First-principles data

formula  space group  case  functional  remark  result
WSSe  P-3m1  two-dimensional structure, 4-layer-thick film  PBE+D3(BJ)  -  hole eff. mass (directional harmonic avg.) 0.642 m0
Li2Ga2S3O  Pc  -  SevenNet-0 (machine-learned potential)  -  bulk elastic modulus 39 GPa
WMo3N4  P-6m2  neutral N vacancy (next to 6 Mo), 32-atom cell  PBE  -  density of states N(E) averaged over approximately EF ± 0.4 eV 0.428 states/eV per atom
PtPdSi2  Pmn21  (100) surface, 7.1 Å film  r2SCAN  -  work function 4.9 eV
PtPdNi2Si4  Pm  Au-for-Pt substitution (Au_Pt), 1 out of 4  r2SCAN  -  density of states N(E) averaged over approximately EF ± 0.4 eV 0.291 states/eV per atom
monoclinic InGaO3  C2/m  -  PBEsol  -  lattice parameter a 13.00 Å; b lattice parameter 3.230 Å; cell length c 6.015 Å; angle between the a and c axes of the conventional cell 101.8 degrees
Ag3Cl2Br  Immm  Mg-for-Ag substitution (Mg_Ag) (site 1 of 2), 1 out of 15  PBE  -  ΔE_sub -2.0 eV
(110) TiNbRu2 surface  Fm-3m  t_film = 8.8 Å  r2SCAN  doubtful: it includes the strain energy of another functional's geometry  surface energy σ 2.2 J/m^2
Al6SbP2As3  P31m  -  PBE+D3(BJ)  -  hole eff. mass (directional harmonic avg.) 0.329 m0
Pd2Sb2TeSe  P2_1  -  PET-MAD-S 1.6 (machine-learned potential)  -  formation energy from the elements -0.4 eV per atom
InScAlN3  P3m1  -  revPBE  -  calculated widest DOS gap near the Fermi level EF 1.683 eV; calculated highest occupied to lowest unoccupied eigenvalue gap 1.683 eV
GeSi15  Cm  P-for-Si substitution (P_Si) (site 3 of 15), 1 out of 45  mBJ  -  calculated widest DOS gap near the Fermi level EF 0.567 eV; calculated highest occupied to lowest unoccupied eigenvalue gap 0.000 eV
ReAg2Cl6  R-3  Cd-for-Ag substitution (Cd_Ag), doped with 25% cadmium  HSEsol  doubtful  calculated widest DOS gap near the Fermi level EF 1.476 eV
(110) tantalum(V) oxide surface  Cmmm  t_film = 11.1 Å  PBEsol  -  ionization energy 6.6 eV
In3AlP3Sb  R3m  neutral Sb vacancy, 32-atom cell  HSE06  doubtful  total spin moment per cell 0.500 Bohr magnetons; highest spin moment of any atom 0.078 Bohr magnetons
MoWSe4  P-3m1  neutral Se-on-W antisite, 36-atom cell, from the pure elements  vdW-DF  doubtful: it includes the strain energy of another functional's geometry  E_f 5.5 eV
manganese(II) chromite  I4_1md  P-for-O substitution (P_O) (site 1 of 2), 1 out of 16  revPBE  -  total spin moment per cell 1 Bohr magnetons; highest spin moment of any atom 3.742 Bohr magnetons
Al3NP2  C222  -  PBE  -  calculated highest occupied to lowest unoccupied eigenvalue gap 0.052 eV
WMo2S6  Cm  sheet, 2 layers  PBEsol  doubtful  ionization energy 5.5 eV
LiZnN  F-43m  (110) surface, 10.4 Å film  RPBE+D3  -  ionization energy 3.6 eV
(001) PdSbSe surface  P2_13  t_film = 12.6 Å  PBEsol  -  surface energy σ 0.6 J/m^2
GaAlN2  Pmn2_1  -  LDA  -  V/N 11 Å3/atom
Al4PAs2Sb  Pmm2  neutral P antisite on the Sb site (P_Sb), supercell size: 32 atoms  PBEsol  -  calculated widest DOS gap near the Fermi level EF 0.875 eV; calculated highest occupied to lowest unoccupied eigenvalue gap 0.875 eV
silver monochloride  -  film, in (001) orientation,, slab thickness of about 11 Å  r2SCAN  -  lattice parameter a 3.921 Å; mean nearest-neighbour distance 2.740 Å; height difference Δz between the highest and lowest atoms 8.484 Å
Al2NP  R-3m  C-for-N substitution (C_N), 1 out of 7  r2SCAN  -  density of states N(E) averaged over approximately EF ± 0.4 eV 0.151 states/eV per atom
Li2TaNbO6  R3  neutral Nb antisite on the Ta site (Nb_Ta), supercell size: 40 atoms  r2SCAN+rVV10  -  calculated widest DOS gap near the Fermi level EF 3.972 eV; calculated highest occupied to lowest unoccupied eigenvalue gap 3.972 eV
ZnAl2  P-3m1  -  PBEsol  -  density of states N(E) averaged over approximately EF ± 0.2 eV 0.340 states/eV per atom; ⟨vF⟩ 13.16 10⁵ m/s
phenacite-type trigermanium tetranitride  -  S-for-N substitution (S_N) (site 2 of 2), 1 out of 16  mBJ  -  calculated widest DOS gap near the Fermi level EF 2.701 eV; calculated highest occupied to lowest unoccupied eigenvalue gap 0.000 eV
TaMoSe4  C2/m  two-dimensional structure, 2-layer-thick film  PBE+D3(BJ)  -  density of states N(E) averaged over approximately EF ± 0.2 eV 0.598 states/eV per atom
YAlO3  R32  Zn substituting for Al, 1 in 8  PBEsol  -  total spin moment per cell 1 Bohr magnetons; highest spin moment of any atom 0.082 Bohr magnetons
zero-dimensional perovskite tetracesium lead hexabromide  R-3c  -  PBE  -  average ε∞ 2.973; long-wavelength refractive index n∞ averaged over polarisation directions 1.724; Δn (ne − no) 0.014
SnGe5S3Se3  -  two-dimensional structure  HSE06  doubtful: the k-points may have missed a band edge, or a crossing of bands  EA 3.0 eV